DFT results

* WMoS₃Se [P3m1]: rVV10 calculated widest gap near the Fermi level 0.703 eV, calculated gap between filled and empty levels 0.703 eV
* FePdB₂ [Pmn2₁]: PBE volume 9.1 Å³/atom
* Ge2N2O [Cmc21], (010) surface, 5.8 Å film: HSE06@PBE calculated band gap 2.62 eV
* rhombohedral antimony [R3̄m]: r2SCAN (remark: doubtful) density of states within about 0.4 eV of the Fermi level 0.140 states/eV per atom
* LiPbOI [C2/m], neutral I vacancy, supercell size: 24 atoms: PBE calculated widest gap near the Fermi level 2.167 eV, calculated gap between filled and empty levels 0.000 eV
* KLaC4 [C2], neutral C vacancy (5-fold site), 24-atom cell: PBEsol net spin moment of the cell 2 μB
* TaGe2, (0001) film, about 9 Å thick: PBEsol lattice constant a 4.942 Å, lattice constant b 8.559 Å, mean distance to the nearest neighbour 2.614 Å, height between the outermost atoms 7.093 Å
* tin dioxide [P6₄22]: r2SCAN mean electron mass 0.36 m_e; vs experimental value: SnO2 (P42/mnm): electron mass = 0.3 m_e (density-of-states)
* barium zinc oxysulfide [Cmcm], (100) face, t_film = 5.9 Å: HSEsol electron affinity 2.18 eV
* Sc2InGaO6 [R3], neutral Sc vacancy (site 2 of 2), 40-atom cell: PBEsol mean outward shift of the defect site's first shell of neighbours 0.228 Å, largest shift of a host atom 0.365 Å
* CoNiSi₄ [R3̄m], (112̄0) face, t_film = 5.7 Å: PBE (remark: doubtful: it includes the strain energy of another functional's geometry) surface energy 1.56 J/m2
* Y₂ScInN₄ [Pmmm]: PBE volume 13.6 Å³/atom